rhombohedral DyCu3S3 (space group R-3), temperature: 300, doping: 20 by r2SCAN's bands with HSE06's correction to the gap (without spin-orbit coupling) (remark: 4f levels left out) -> calculated signed gap of the bands employed (below zero for overlapping bands) 2.19 eV